Simulation summary

- BiTlF6 (No. 148): HSE06 E_f -2.16 eV per atom
- NaCuC2 (P4/mmm), +1% uniaxial strain along [100]: rev-vdW-DF2 volume per atom 17.2 Å^3/atom
- Pb2Be4S3Se3 (No. 156): PET-MAD-S 1.6 (machine-learned potential) elastic modulus C11 104.9 GPa, elastic modulus C12 30.77 GPa, elastic modulus C13 26.95 GPa, elastic modulus C33 98.39 GPa, elastic modulus C44 -39.91 GPa
- BaSm2O3 (No. 164), lattice parameters set to BaLa2O3 values: LDA+U electronic density of states near the Fermi level (within about 0.2 eV) 0.923 states/eV per atom, spin polarization P close to the Fermi level 83.84 %, maximum site-projected spin moment 5.599 Bohr magnetons
- Li4SrSb2 (No. 166): PET-OMat-S (machine-learned potential) (remark: without LO-TO splitting) ω_max(Γ) 375 1/cm
- GePb2C2Sn (No. 119): PET-OMat-S (machine-learned potential) E_f 0.96 eV per atom
- W2CuGa (Pmmm): LDA electronic density of states near the Fermi level (within about 0.2 eV) 0.520 states/eV per atom
- Pb2SnSSe2 (No. 164), +2% (10-10) biaxial strain: PET-MAD-S 1.6 (machine-learned potential) ΔE vs. the undeformed cell 5.287 meV atom⁻¹, average in-plane stress (σxx + σyy)/2 (tensile > 0) 1.470 GPa
- Ga2AsSb (No. 25): HSE06 calculated direct band gap 0.553 eV; vs experiment: GaAs0.5Sb0.5 (alloy, F-43m): band gap = 0.81 eV
- Ni2VPO7 (No. 8): PBEsol (remark: without LO-TO splitting) ω_max(Γ) 1063 1/cm
- BeZnCd4Se6 (Cm): HSE12s+SOC volume per atom 25.5 Å^3/atom
- W2TiSe4Te2 (No. 156): HSE06 (remark: doubtful: it includes the strain energy of another functional's geometry) E_f -0.57 eV per atom
- TaMo3N4 (No. 164): MACE-MPA-0 (machine-learned potential) E_f -0.54 eV per atom
- Pb6S3Se2Te (No. 12): PBEsol elastic-constant Debye temperature TD 211.0 K
- BaAu2O4 (No. 88), +2.4% strain along [001], no Poisson relaxation: PBE0 calculated energy band gap 3.67 eV
- SnSi3 (No. 115), ε_[100] = +1.5%, uniaxial: PBEsol ΔE vs. the undeformed cell 1.890 meV atom⁻¹, uniaxial tensile stress (negative in compression) 1.790 GPa